Calculations on Fe3Co4Ge [P4/mmm] with r2SCAN+rVV10 yield a density of states within about 0.4 eV of the Fermi level of 0.326 states/eV per atom, a spin polarisation near the Fermi level of -7.34 % and a largest spin moment on one atom of 3.158 μB.
With MS1, we obtain for Au_Se (4-fold site) in Bi2Se3O10 [C2/c] (1 out of 6) a net spin moment of the cell of 3 μB and a largest spin moment on one atom of 0.495 μB.
Calculations on YNi2Ga [R-3m] with MACE-MPA-0 (machine-learned potential) yield a formation energy of -0.53 eV per atom.
With r2SCAN+D3(BJ), we obtain for V_Cl⁰ in Cs2KRhCl6 [Fm-3m] (40-atom simulation cell) a net spin moment of the cell of 1 μB and a largest spin moment on one atom of 0.723 μB.
Calculations on Li3WO3F3 [R3] with PET-MAD-S 1.6 (machine-learned potential) yield a shear modulus (Hill average) of 38.17 GPa, a Young's modulus (Hill average) of 96.10 GPa, an elastic constant C11 of 125.2 GPa, an elastic constant C12 of 41.41 GPa, an elastic constant C13 of 32.19 GPa and an elastic constant C33 of 135.7 GPa.
With DFT (LDA), we obtain for Ge_Ga in Ti3GaC [R-3m] (1 out of 7) a density of states within about 0.4 eV of the Fermi level of 0.721 states/eV per atom.
With DFT-r2SCAN, we obtain for I_Te (next to 1 Ag and 3 Pt) in Pt3Ag3Te8 [R-3m] (1 out of 16) a lattice constant a of 8.212 Å, a lattice constant c of 20.01 Å, a mean distance from the doped site to its 4 nearest neighbours of 3.050 Å and a change in volume per atom of 0.806 %.
With sX-LDA, we obtain for the (11-20) surface of LuScO2 [R-3m] (3.5 Å film) a calculated band gap of 0.00 eV.
Calculations on a (010) slab of Ba3Zn4Ge2 [C2/m] (6.6 Å thick layer) with DFT-HSE06 yield a density of states within about 0.2 eV of the Fermi level of 0.419 states/eV per atom.
Calculations on P_Si (site 8 of 13) in GeSi13 [Cm] (with 3.85% phosphorus) with DFT-PBEsol yield a calculated widest gap near the Fermi level of 0.308 eV and a calculated gap between filled and empty levels of 0.000 eV.
With PBEsol+DMFT, we obtain for a neutral H vacancy in CaMnAsH [P4/nmm] (32-atom cell) a largest lasting moment of a d shell in the paramagnet of 3.778 μB and a largest instantaneous moment of a d shell of 3.890 μB.
Calculations on the (010) surface of Y2Rh2Zn [C2/c] (8.0 Å film) with SG4 (remark: doubtful: it includes the strain energy of another functional's geometry) yield a surface energy of 1.59 J/m².
With DFT-HSE06, we obtain for the (110) surface of Hf2CrIn [P4/mmm] (6.9 Å film) (remark: doubtful) a work function of 4.40 eV.
With DFT-r2SCAN, we obtain for C_i⁰ in BaMg2InGa [I4mm] (25-atom simulation cell) a density of states within about 0.4 eV of the Fermi level of 0.460 states/eV per atom.
Calculations on Ba3NiO4 [R-3c] with DFT-PBEsol yield a volume of 17.8 Å³ per atom.
With DFT-PBEsol, we obtain for O_i⁰ in Sc2FePt [Fm-3m] (32-atom supercell, elemental reference states) (remark: doubtful) a formation energy of -3.51 eV.
Calculations on Ga_Cd in CdSnZn2Te4 [I-4] (1 out of 4) with DFT-HSE06 (remark: doubtful) yield a net spin moment of the cell of 0.500 μB and a largest spin moment on one atom of 0.125 μB.
With DFT-r2SCAN, we obtain for a (010) slab of TiVS3 [P21/m] (9.7 Å thick layer) a calculated band gap of 0.00 eV.
With PET-OMat-S+D3(BJ) (machine-learned potential), we obtain for a (110) slab of CdTe [Pbca] (9.0 Å thick layer) a surface energy of 0.37 J/m².
With DFT-HSE06, we obtain for a nanosheet of CoSb2O3Br2 [P-1] (2 ML) (remark: not the ground state) a calculated band gap of 3.39 eV.
Calculations on Ti substituting for Y in perovskite YGaO3 [Pnma] (1 in 8) with DFT-HSE06 yield a calculated widest gap near the Fermi level of 3.124 eV, a calculated gap between filled and empty levels of 3.124 eV, a net spin moment of the cell of 1 μB and a largest spin moment on one atom of 0.822 μB.
Calculations on a (101) slab of VMo4GeSi2 [I4/mcm] (10.8 Å thick layer) with DFT-PBEsol yield a density of states within about 0.2 eV of the Fermi level of 0.820 states/eV per atom.
Calculations on O_C (next to 6 Zr) in ZrTaCSn [P-3m1] (1 out of 8) with DFT-PBEsol yield a substitution energy of -2.88 eV.
With vdW-DF-cx, we obtain for a (11-20) slab of LaSF [P-6m2] (4.1 Å thick layer) an electron affinity of 4.95 eV.
Calculations on InGa4Sb5 [Imm2] with BEEF-vdW (remark: doubtful: it includes the strain energy of another functional's geometry) yield a formation energy of -0.14 eV per atom.
With DFT-PBEsol, we obtain for V_Fe⁰ in BaEuFe2O5 [P4/mmm] (36-atom simulation cell) (remark: not the ground state) a mean outward shift of the defect site's first shell of neighbours of 0.179 Å and a largest shift of a host atom of 0.234 Å.
Calculations on a (100)-oriented film of AuAg4In (approximately 13 Å thick, indexed in the unit cell of the ordered structure) with DFT-r2SCAN yield a density of states within about 0.2 eV of the Fermi level of 0.269 states/eV per atom.
Calculations on V_La⁰ (next to 16 Al) in La2AgAl7 [P4mm] (40-atom simulation cell) with LAK yield a density of states within about 0.4 eV of the Fermi level of 0.291 states/eV per atom.
Calculations on Br_I (site 2 of 3) in Ta3TeI7 [P63mc] (1 out of 28) with MACE-MPA-0+D3(BJ) (machine-learned potential) yield a substitution energy of -0.47 eV.
With DFT-HSE06, we obtain for N_i⁰ in Sc2Pd2Pb [P4/mbm] (30-atom simulation cell) a density of states within about 0.4 eV of the Fermi level of 0.410 states/eV per atom.
With MACE-MPA-0 (machine-learned potential), we obtain for Fe2Ni5 [C2/m] a formation energy of -0.04 eV per atom.
Calculations on a neutral Se vacancy (next to 1 In and 2 Sb) in a sheet of InSbSe3 (20-atom cell, from the pure elements) with DFT-HSE06 (remark: doubtful: it includes the strain energy of another functional's geometry) yield a formation energy of 1.77 eV.